First-principles data

[DFT (PBE)] WTiCS (space group P6̄m2), tantalum substituting for tungsten (Ta_W), 1 in 8: density of states within about 0.4 eV of the Fermi level = 0.430 states/eV per atom
[SCAN] Ti₅CN₄ (space group I4/m), manganese substituting for titanium (Mn_Ti) (next to 2 C and 4 N), 20% Mn: density of states within about 0.4 eV of the Fermi level = 0.375 states/eV per atom, spin polarisation near the Fermi level = 6.29 %, net spin moment of the cell = 3.703 μB, largest spin moment on one atom = 3.638 μB
[DFT (PBE)] pentatitanium trisilicide (space group P6₃/mcm): density of states within about 0.4 eV of the Fermi level = 0.689 states/eV per atom
[DFT (PBE)] Al₂Co₃Ti (space group Pmma): density of states within about 0.4 eV of the Fermi level = 0.501 states/eV per atom, spin polarisation near the Fermi level = 32.08 %, largest spin moment on one atom = 0.483 μB